Simulation summary

| Formula | Space group | Functional | Result | expt. |
|---|---|---|---|---|
| Ti2AlC MAX phase | - | r2SCAN | density 4.02 g/cm³; signed distance to the hull of all other phases (positive above) -12 meV per atom; N(E_F) 0.32 per eV per atom | density 4.1 g/cm³ (211 MAX phase) |
| Cu(IO3)2 | P21 | r²SCAN+U | density 5.19 g/cm³; signed distance to the hull of all other phases (positive above) -60 meV per atom | density 5.275 g/cm³ (α, monoclinic) |
| CaCuSb (calcium copper antimonide) | P63/mmc, hexagonal | r2SCAN | density 5.35 g/cm³; signed distance to the hull of all other phases (positive above) -63 meV per atom; cohesive energy 3.63 eV per atom; N(E_F) 0.02 per eV per atom | - |
| Mn-Fe-Sn compound MnFe2Sn3 | Cmmm, orthorhombic | r2SCAN | density 7.74 g/cm³; signed distance to the hull of all other phases (positive above) 40 meV per atom; cohesive energy 3.70 eV per atom; N(E_F) 0.62 per eV per atom | - |
| Zr-Ir-In compound Zr2Ir3In2 | R-3m, rhombohedral | r2SCAN | density 12.28 g/cm³; signed distance to the hull of all other phases (positive above) 0 meV per atom; cohesive energy 6.09 eV per atom; N(E_F) 0.27 per eV per atom | - |
| Sr2Ti3O8 | C2/m | r2SCAN | density 4.29 g/cm³; signed distance to the hull of all other phases (positive above) 46 meV per atom; cohesive energy 6.48 eV per atom | - |
| PtIrO4 (platinum iridium oxide) | Cmmm, orthorhombic | r2SCAN | density 11.56 g/cm³; signed distance to the hull of all other phases (positive above) 29 meV per atom; cohesive energy 4.79 eV per atom; N(E_F) 0.32 per eV per atom | - |
| La2Cu5Ge3 | P4mm | r2SCAN | density 7.56 g/cm³; signed distance to the hull of all other phases (positive above) 58 meV per atom; cohesive energy 4.36 eV per atom; N(E_F) 0.39 per eV per atom | - |
| MgMnTi2O6 (magnesium manganese titanium oxide) | R3, rhombohedral | r2SCAN | density 4.30 g/cm³; signed distance to the hull of all other phases (positive above) 3 meV per atom; cohesive energy 6.16 eV per atom | - |
| Li3Ni4CoO8 (lithium nickel cobalt oxide) | C2/m, monoclinic | r2SCAN | density 5.44 g/cm³; signed distance to the hull of all other phases (positive above) 9 meV per atom; cohesive energy 4.68 eV per atom; N(E_F) 0.11 per eV per atom | - |
| Zn3Al2S6 (zinc aluminum sulfide) | R3, rhombohedral | r2SCAN | density 3.22 g/cm³; signed distance to the hull of all other phases (positive above) 25 meV per atom; cohesive energy 3.76 eV per atom | - |
| Ca3CdTe4 (calcium cadmium telluride) | P-43m, cubic | r2SCAN | density 3.67 g/cm³; signed distance to the hull of all other phases (positive above) 237 meV per atom; cohesive energy 3.40 eV per atom | - |
| Zr-Rh-Cu compound ZrRhCu2 | Pmmn, orthorhombic | r²SCAN+rVV10 | density 9.28 g/cm³; signed distance to the hull of all other phases (positive above) 11 meV per atom; cohesive energy 5.43 eV per atom; N(E_F) 0.46 per eV per atom | - |
| Hf2ZrO (hafnium zirconium oxide) | Cmmm, orthorhombic | r2SCAN | density 11.12 g/cm³; signed distance to the hull of all other phases (positive above) 15 meV per atom; cohesive energy 6.78 eV per atom; N(E_F) 0.43 per eV per atom | - |
| ZnBe2Te3 (zinc beryllium telluride) | Imm2, orthorhombic | r2SCAN | density 5.26 g/cm³; signed distance to the hull of all other phases (positive above) 10 meV per atom; cohesive energy 3.13 eV per atom | - |
| CdGa4Sb4Se | Cm | r2SCAN | density 5.51 g/cm³; signed distance to the hull of all other phases (positive above) 26 meV per atom; cohesive energy 2.83 eV per atom | - |
| Cu2ZnSnTe3Se | Cm, monoclinic | r²SCAN+rVV10 | density 5.99 g/cm³; signed distance to the hull of all other phases (positive above) 42 meV per atom; cohesive energy 3.24 eV per atom; N(E_F) 0.02 per eV per atom | - |
| La-Pd-Ga compound La2Pd5Ga3 | P-4m2, tetragonal | r2SCAN | density 8.69 g/cm³; signed distance to the hull of all other phases (positive above) 42 meV per atom; cohesive energy 4.51 eV per atom; N(E_F) 0.47 per eV per atom | - |
| RbNaMg3O4 (rubidium sodium magnesium oxide) | Cm, monoclinic | r2SCAN | density 3.27 g/cm³; signed distance to the hull of all other phases (positive above) 61 meV per atom; cohesive energy 4.37 eV per atom | - |
| YbFe6Ge6 (ytterbium iron germanide) | P6/mmm, hexagonal | r2SCAN | density 8.51 g/cm³; signed distance to the hull of all other phases (positive above) -16 meV per atom; cohesive energy 4.30 eV per atom; N(E_F) 0.26 per eV per atom | - |
| Ni2V4O9 | Cc | r²SCAN+U | density 5.20 g/cm³; signed distance to the hull of all other phases (positive above) 21 meV per atom | - |
| Ca2B6O11 | P21/c, monoclinic | r2SCAN | density 2.89 g/cm³; signed distance to the hull of all other phases (positive above) -6 meV per atom; cohesive energy 6.68 eV per atom | - |
| SrCaPb | Pnma | optB86b-vdW | density 5.32 g/cm³; signed distance to the hull of all other phases (positive above) -30 meV per atom | - |
| La2RhBr2 | P-3m1 | r²SCAN+D4 | density 5.72 g/cm³; signed distance to the hull of all other phases (positive above) 65 meV per atom; N(E_F) 0.62 per eV per atom | - |